Simulation summary

* Cu3NbTe2Se2 (Cmm2), (110) surface: the study of adsorption in HSE06+D4 (starting from r²SCAN+rVV10's structures) E_ads(C) from HSE06+D4 4.89 eV